| Compound | Case | Theory | Remark | log10 of the Eyring rate constant per bond (s⁻¹) at 80 °C and 1 M etchant |
|---|---|---|---|---|
| cleavage of the silicon–bromine bond by aqueous F⁻ on a halogen-etched silicon surface modeled as a Si(SiH3)3–Br cluster | explicit solvation by 2 further H2O, 1 mol dm⁻³ etchant, by an associative mechanism | ωB97M-V/C-PCM//B3LYP-D4 | this method missed its lab check; the change with temperature is unreliable; rough, as its top isn't a saddle | 7.2 |